First-principles data

formula & symmetry & method & hole conductivity effective mass (directional harmonic mean) [m₀] \\
\hline
BaPbSe2 & P63/mmc & DFT-r2SCAN & 0.577 \\
Sn2TiS3Se3 & P3m1 & optB88-vdW & 0.779 \\